Computed values

V2MoH (space group #119); r²SCAN; formation enthalpy -0.16 eV/atom
PbSnS2 (space group #11); r2SCAN+rVV10; formation enthalpy -0.58 eV/atom
BaSrGa3 (space group Cmcm); r²SCAN; formation enthalpy -0.54 eV/atom
Ni4Bi3 (space group #63); r2SCAN+rVV10; formation enthalpy 0.09 eV/atom
Ir3Ga2S2 (space group R-3m); r2SCAN+rVV10; formation enthalpy -0.34 eV/atom
tin ditelluride (space group #164); vdW-DF3-opt2; formation enthalpy -0.13 eV/atom
Tb3Au5Zn6 (space group #71); r²SCAN; formation enthalpy -0.62 eV/atom
Ta2W3Si10 (space group #139); optB88-vdW; formation enthalpy -0.22 eV/atom
InAlSi2O6 (space group I41/a); r²SCAN; formation enthalpy -2.76 eV/atom
tetragonal cesium azide; r²SCAN; formation enthalpy -0.19 eV/atom [experimental value: formation enthalpy -4.7 kcal/mol (298 K)]
Hf3Mo (space group #225); r²SCAN; formation enthalpy 0.15 eV/atom
Mn4Al5Si3 (space group #99); r2SCAN+rVV10; formation enthalpy -0.29 eV/atom